compound; space group; theory; average Bader charge of Y [e]; average Bader charge of Mg [e]; average Bader charge of Pd [e]; average Bader charge of Ga [e]
YMgPd4Ga2; P4/mmm; r²SCAN; 1.73; 1.61; -0.93; 0.18